Computed values

* cubic niobium-tin, Ti<sub>Sn</sub> center, 1 in 8: DFT-HSE06 density of states within about 0.4 eV of the Fermi level 0.870 states/eV per atom
* monoclinic CGeSi (Cm, no. 8): GFN1-xTB (tight binding) density of states within about 0.4 eV of the Fermi level 0.103 states/eV per atom